DFT results

YNiP in Pnma by DFT-PBE => density 6.10 g/cm³, cohesive energy 5.28 eV/atom, states at Fermi level 0.16 per eV per atom